With r²SCAN, we obtain for an O atom (bonded to 1 Ga and 3 Zn; 3.46 Å from the defect) at interstitial H (charge -1; as a hydroxyl; nearest metals Zn at 2.5 Å, In at 2.5 Å, In at 2.7 Å, Zn at 2.7 Å and Zn at 2.8 Å) in a-InGaZnO4 (cooling rate 270 K/ps) (remark: not checked against measurements; a learned potential made the glass; the structure isn't a minimum in HSE06; it may ionize in a larger cell; metals trap two of the electrons, and in HSE06 such forms are almost never as stable as charge +1; includes a lasting rearrangement of the glass; without the cell's charged background, about 0.2 eV higher per unit of positive charge; with the core hole its sign may differ) an initial-state O 1s binding-energy shift (relative to its element's mean in the defect-free film) of 0.78 eV and an initial-state O 1s binding-energy shift (relative to the same atom without the defect) of 0.50 eV.